(11$\bar{2}$0)-oriented S surface [Pm$\bar{3}$m, #221], 5.3 Å thin film
functional: PBEsol+D3(BJ)
work function φ: 5.24 eV
measured: S (Fddd): work function 5.4 eV

(11$\bar{2}$0)-oriented Ag$_{2}$Cu$_{3}$Cl$_{4}$Br surface [R3m, #160], 7.9 Å thin film
functional: PBE
γ$_{surf}$: -0.04 J/m²